Computed values

Calculations on a shorted MIM capacitor with a wurtzite Al0.75Sc0.25N(0001) dielectric and V(110) electrodes (8 cation planes thick, ordered alloy with zigzag chains of the minority cation, bcc V strained to the film, single domain) with r2SCAN+rVV10 (remark: not checked against measurements; the electrode is strained by up to 5.3%; an interface reacted) yield an Ez in the film (+z along the out-of-plane polarization) of 3.4 MV/cm.

With GGA-PBEsol, we obtain for the band of the antisymmetric C-H stretch of CH3 bonded to C (mixed with the antisymmetric C-H stretch of CH2 bonded to C and Zn; 3 modes per cell) at the reacting site after the step O-H* + ZnEt2 → O-ZnEt* + C2H6 on a-InGaZnO4 (6.9 OH/nm²) (cell area 1.2 nm²) (remark: not checked against measurements; one small patch, and a learned potential made the glass; the product may have lower forms) an IIR per cell (E ⊥ surface) of 20 km/mol.

With LAK on r2SCAN geometries, we obtain for bulk SiGe (F-43m) in which 1.56% of the germanium sites are occupied by oxygen (impurity density 3.7×10²⁰ cm⁻³) (ordered alloy, periodic array of neutral dopants, at the undoped r2SCAN lattice, site symmetry mm2, no spin-orbit coupling) (remark: not checked against measurements) a v_doped/v_undoped (conduction band velocity, supercell folding corrected, at the filling level for one electron per dopant) of 1.06, a Bloch spectral weight of the unfolded CB where EF would lie if each dopant donated one electron of 65 %, an O contribution to the conduction band at the energy reached by filling it with one electron per dopant of 1.7 % and a projection of the pristine host conduction band onto the atom the dopant replaces, at the Fermi energy assuming one electron per dopant of 0.8 %.

Calculations on the reaction CH3CH2I* → C2H5* + I* on Mo(110) precovered with 1.7 PhEt per nm² (1.75 nm² cell, PhEt: ethylbenzene) with rev-vdW-DF2 (remark: not checked against measurements; the search may have missed a lower arrangement of the layer) yield a reaction energy at infinite separation of the adsorbed species of -2.05 eV.

With G0W0@ωB97X-D3(BJ)//ωB97X-D3(BJ), we obtain for gaseous BH2(SMe) (name: (methanethiolato)borane) (remark: not checked against measurements) a negative of the energy of occupied level 7 relative to vacuum, counted from the highest, degenerate levels grouped of 21.4 eV and a negative of the energy of occupied level 8 relative to vacuum, counted from the highest, degenerate levels grouped of 24.7 eV.

Calculations on the oxidation of SiH(SiH3)F-SiH3 (a cluster analogue of silicon) at its Si-Si linkage by H2O2 plus HCl in aqueous media (3 additional explicit water molecules, 1 M preassociated etchant, stepwise oxidation) with ωB97M-V/SMD//B3LYP-D4 (remark: this method missed its lab check) yield a gas-phase electronic component of the free-energy barrier at 25 °C of 87.2 kJ mol⁻¹, a continuum solvation contribution to the Gibbs energy of activation at 25 °C of -45.5 kJ mol⁻¹, a zero-point energy contribution to the Gibbs free energy of activation at 25 °C of 2.4 kJ mol⁻¹, a thermal enthalpy correction to ΔG‡ (excluding ZPE) at 25 °C of -0.3 kJ mol⁻¹ and an entropic barrier −TΔS‡ at 25 °C of 53.3 kJ mol⁻¹.

Calculations on Fe_Mg in Mg1 Se4 Zn3 (P-43m) (ordered alloy) with r2SCAN with HSE06 band edges (remark: this method missed its lab check) yield a q_max (stable charge states) of 1 e.

Calculations on the (Ca_Hf + Nb_Hf) complex in monoclinic hafnium oxide (lowest-energy configuration for each charge state) with r²SCAN (remark: not checked against measurements) yield a lowest principal value of the elastic dipole tensor for q = -1, EF = E_VBM (positive = expansive) of 2.1 eV, an intermediate principal value of the elastic dipole tensor (positive = expansive) for charge state -1, Fermi level at the VBM of 5.2 eV and a largest elastic dipole eigenvalue at charge -1, Fermi energy at the valence-band maximum (positive if the lattice expands) of 9.8 eV.

With r²SCAN, we obtain for the (F_O + P_Si) complex in hafnon (hafnium silicate) (charge state 0) (remark: such values missed their lab check, which had only other elements; the frozen core may make Hf's shifts 10 to 20% too large) a Hf 4f binding energy shift relative to defect-free bulk in the initial-state approximation (single atom 2.7 Å from the defect centre) of 0.11 eV, a Hf 4f binding energy shift relative to defect-free bulk in the initial-state approximation (single atom 3.5 Å from the defect centre) of 0.05 eV and a Hf 4f binding energy shift relative to defect-free bulk in the initial-state approximation (single atom 5.8 Å from the defect centre) of -0.29 eV.

With HISS, we obtain for the (C_Si + F_C) complex in 4H-silicon carbide (at the hexagonal Si site and the quasi-cubic C site, total magnetic moment 0 μB (charge +3) and 1 μB (charge +2), metastable state of charge +3) (remark: such values missed their lab check) a relaxation energy in charge state +3, from the equilibrium geometry of charge state +2 of 0.43 eV, a Huang–Rhys factor in charge state +3, starting from the geometry of charge state +2 of 4.8, an effective phonon energy at charge +3, +3/+2 configuration coordinate of 82 meV, a relaxation energy in charge state +2, from the equilibrium geometry of charge state +3 of 0.40 eV, a Huang–Rhys factor in charge state +2, starting from the geometry of charge state +3 of 4.7 and an effective phonon energy at charge +2, +3/+2 configuration coordinate of 80 meV.

With PBEsol on r2SCAN+rVV10 geometries, we obtain for a freestanding (-111)-oriented monoclinic ZrO2 (P21/c) thin film with a thickness of 6 cation layers (with 2 H2O taken up on each face, doped with 1 La for Zr and 1 interstitial H per 44 Å² cell, dopants in the second cation layer) (remark: not checked against measurements; sensitive to the arrangement of H) a doping-induced change in the vacuum level difference (dopant-side surface minus opposite surface) of -0.24 eV.

With r2SCAN with semicore states, we obtain for an O atom (bonded to 3 In and 1 Ga at 2.06 to 2.26 Å) in amorphous In-Ga-Zn oxide (In:Ga:Zn = 3:2:1) (defect-free, quenched sample 4) (remark: such values missed their lab check; a learned potential made the glass) a ¹⁷O quadrupolar coupling constant C_Q of -2.57 MHz.

With HISS, we obtain for Zn-on-Al substitutional defect near the amorphous Al2O3/amorphous InGaZnO4 heterointerface (within a-Al2O3, 5.0 Å beyond interface 1, first shell of 5 O) (remark: one site in one model; not converged with the cell's size; the same calculation in HSE06 missed its lab check) a defect effective U parameter centered on charge state 0 of 1.65 eV.

Calculations on an O atom (neighbours Ga at 1.90 Å (which has 4 O), Ga at 1.91 Å (5 O), In at 2.18 Å (5 O)) in amorphous 1:4:1 indium-gallium-zinc oxide (defect-free, melt-quenched sample 5, broadened by 1 eV, energy scale aligned to the experimental peak of ZnO) with r2SCAN with a full core hole (remark: such values missed their lab check; a learned potential made the glass) yield an O K-edge XANES onset energy at σ = 0.25 Mb of 532.25 eV, an intensity-weighted mean energy of the O K-edge absorption (528–548 eV) of 538.56 eV, a location of the 1st of 3 maxima in the O K-edge absorption cross-section of 534.4 eV, an energy of the 2nd of 3 maxima in the oxygen K-edge X-ray absorption spectrum of 536.8 eV and an energy of the 3rd of 3 peaks in the O K-edge XAS spectrum of 540.7 eV.

With RPBE//rev-vdW-DF2, we obtain for the reaction MoF5* + SiH3* → MoF4* + SiH3F* on Si-terminated Mo5Si3(110) an activation energy Ea (reference: reactants adsorbed separately) of 1.58 eV.

Calculations on the (Ga_Si + Mg_Si) complex in quartz (silica) (P3221) (charge 0, spin 1/2, about C1 symmetry, nucleus: Si with 4 O at 1.58 to 1.72 Å, 2.42 Å from the atom with the most spin) with HSE yield a spin density integrated over the atom's Voronoi cell of 0.002 electrons, a s-projected spin magnetization within the atom's PAW sphere of -0.001 electrons, a net p-electron spin within the atom's projector augmented-wave sphere of -0.002 electrons and a d-projected spin magnetization within the atom's PAW sphere of 0.002 electrons.

With HSE, we obtain for the (Se_P + v_P) complex in indium phosphide (InP) (charge +1, spin 1/2, about C1 symmetry, nucleus: In with 4 P at 2.55 to 2.57 Å, 8.4 Å from the atom with the most spin) (remark: this charge is never the stable one) a spin density integrated over the atom's Voronoi cell of 0.016 electrons, a s-projected spin magnetization within the atom's PAW sphere of 0.005 electrons, a net p-electron spin within the atom's projector augmented-wave sphere of 0.010 electrons and a d-projected spin magnetization within the atom's PAW sphere of 0.002 electrons.

Calculations on AlN (wurtzite), B content 12.5% and Gd content 12.5% of cation sites (zero stress, one Al36B6Gd6N48 SQS supercell, best unconstrained minimum-energy path found for switching 48 f.u.) with r²SCAN (remark: not checked against measurements) yield an energy barrier for polarization reversal of 36.0 meV per formula unit.

With PW6B95-D3(BJ)//ωB97X-D3(BJ), we obtain for the gas-phase abstraction reaction Ru(C4H6)(PhEt) + NH2 → Ru(cyclo[C(CH2CH2)CHCHCHCHCH])(CH2CHCHCH2) + NH3 (PhEt: ethylbenzene) (remark: the same calculation in ωB97M-V missed its lab check on activation energies) a ΔH‡ (298 K, doublet path, vs. separated reactants) of 19.9 kJ mol⁻¹.

With r2SCAN+rVV10//rev-vdW-DF2, we obtain for CH3CH2CCHCHCHCH on Co/Si-terminated CoSi2(110) (remark: the same calculation in rev-vdW-DF2 missed its lab check) a ΔE_form (ref. CH4(g) and H2(g)) of 6.59 eV.

With r2SCAN+rVV10, we obtain for polar orthorhombic (Pca21) Hf0.5Zr0.5O2 with Ba on 3.12% of the cation sites and Ta on 6.25% of the cation sites (stress-free, one quasi-random Zr15Hf14Ta2BaO64 cell) an average effective coordination number of Ta of 6.7, an average bond length of Ta of 2.050 Å, an average effective coordination number of Hf of 6.7, an average bond length of Hf of 2.133 Å, an average effective coordination number of Zr of 6.7 and an average bond length of Zr of 2.145 Å.

Calculations on the band of the wag of CH2 bonded to C and N (mixed with the umbrella of CH3 bonded to C; 3 modes per cell) at the reacting site after the step Si-H* + Hf(NEtMe)4 → Si-Hf(NEtMe)3* + HNEtMe on Si(100)-(2×1):H with one H bonded to each Si of every dimer (cell area 1.2 nm²) with r2SCAN+rVV10 (remark: not checked against measurements; the product may have lower forms) yield an IIR per cell (E ⊥ surface) of 3.0 km/mol.

With harmonic transition-state theory on RPBE//rev-vdW-DF2, we obtain for the Rh(CH2CHCH2)(CO)2* → Rh(CO)2* + CH2CHCH2* reaction on Si-precovered (12.6 Si/nm²), Si-terminated RhSi(011) of MnP type with axes b < a < c (surface cell area 1.58 nm²) (remark: the search may have missed a lower arrangement of the layer; may be too fast, as any rise to the separated fragments isn't counted) a log10 of the reactive sticking coefficient at 300 °C of -0.4.

With r2SCAN-D4//ωB97X-D3(BJ), we obtain for the gas-phase silylation Co(tmeda)Cl2 + SiH2Cl2 → Co(SiHCl2)(tmeda)Cl + HCl (tmeda: tetramethylethylenediamine) (remark: not checked against measurements) an enthalpic barrier on the quartet potential energy surface at 298 K with respect to infinitely separated reactants of 111.0 kJ mol⁻¹.

Calculations on the (Al_Zr + Cl_O) complex in m-zirconia (charge +1, spin 1/2, on the O site with 3 Zr at a mean 2.09 Å, about C1 symmetry, nucleus: O with 1 Al at 1.97 Å and 3 Zr at 2.18 to 2.60 Å, 2.65 Å from the atom with the most spin) with r2SCAN on HSE06 geometries (remark: this charge is never the stable one; the sign means little, as η is near 1) yield a CQ(¹⁷O) of 1.48 MHz.

With a mean-field microkinetic model on rev-vdW-DF2 (worse than guessing on published processes), we obtain for MoSi2 thermal ALD using Mo(C6H6)2 first, SiH4 second and H2 third, on the Mo/Si-terminated tetragonal MoSi2(110) substrate (doses: 10 Pa for 2 s then 100 Pa for 10 s then 100 Pa for 10 s, with 5 s purges) (remark: this model missed its lab check; the model has no sink for the precursor's carbon, so any that stays limits growth; no growth of MoSi2, with solid SiC favoured; that may be false, as this functional puts deposition too far uphill; a gap in growth may be false, as a full layer can jam in the model) a net GPC (Mo, 400 °C) of 0.00 atoms/nm² and a net GPC (Si, 400 °C) of 0.00 atoms/nm².

Calculations on a C atom (bonded to 3 C and Ru) of intact adsorbed Ru(EtCp)2 on pristine Si0.5Ge0.5(100) with buckled dimers in a p(2×2) arrangement (at a coverage of 0.82/nm²) with PBEsol ΔSCF on r2SCAN+rVV10 geometries (remark: its lab check passed, but had no case like this; one random arrangement of the alloy; partly dissociated, with a bond stretched by over 18%; less sure, as electrons probably drifted into a level that the hole pulls down) yield a C 1s core-level binding energy (CLBE, from the surface's pre-adsorption vacuum level, aligned to one measured peak) of 290.07 eV.

With r²SCAN, we obtain for an O vacancy holding one H in amorphous Sn-Zn oxide (Sn:Zn = 1:1) (charge 0, with H bonded to Sn at 1.78 Å, and 2.56 Å from the nearest O) (remark: a learned potential made the glass) a Bader net charge on hydrogen of -0.42 e.

Calculations on the reaction Al(NMe2)2* + F* + HNMe2(g) → Al(NMe2)3* + HF(g) at a top Al atom (originally bonded to 5 F) on (11-20) facet of α-AlF3 (1.39 nm² surface cell) with RPBE//r2SCAN+rVV10 (remark: not checked against measurements; a state may be metastable) yield a ligand-uptake reaction energy of 2.42 eV.

With HSE06//r2SCAN+rVV10, we obtain for the reaction OH(surface) + HBr(g) → Br(surface) + H2O(g) on GaN(10-10) with 6.1 × 10¹⁴ OH cm⁻² replaced by Br, starting from one OH per top Ga and one H per top N (0.99 nm² surface cell) (remark: not checked against measurements) a mean ΔE_rxn from zero up to this coverage of -0.37 eV and a ΔEr averaged over the coverage interval starting at 4.1 nm⁻² and ending at this coverage of -0.10 eV.

With RPBE//rev-vdW-DF2, we obtain for HCN on Si-terminated NbSi2(10-12) with 3.9 preadsorbed Si atoms per nm² (surface cell area 1.53 nm²) (remark: the same calculation in rev-vdW-DF2 missed its lab check on clean surfaces; the search may have missed a lower arrangement of the layer) an adsorption energy E_ads (negative = bound) of -0.67 eV.

Calculations on a surface O atom (bonded to H and Al, and to Si of the adsorbate; donating an H bond to Cl; 0.2 Å above the adsorbate-free surface's top heavy atom) beside reacted SiCl4 (split into Cl3Si (on O) and Cl (on Al)) on hydroxylated α-Al2O3(1-102) (4.1 terminal OH/nm², 4.1 bridging OH/nm²) (at a coverage of 0.82/nm²) with r2SCAN+rVV10 (remark: other products may be lower) yield a length of the O–H bond of 1.07 Å, a length of the O–Al bond of 1.96 Å, a d(O–Si_ads) of 1.63 Å and a d(H···Cl) of the donated H-bond of 1.73 Å.